Calculated properties

IrThSb (F-43m)
functional: r2SCAN+rVV10
computed minimum direct band gap: 0.62 eV
computed fundamental gap including spin–orbit effects: 0.50 eV

W3Mo13 (Amm2)
functional: DFT-r2SCAN
resistivity × MFP, worst axis: 8.39 ×10⁻¹⁶ Ω m²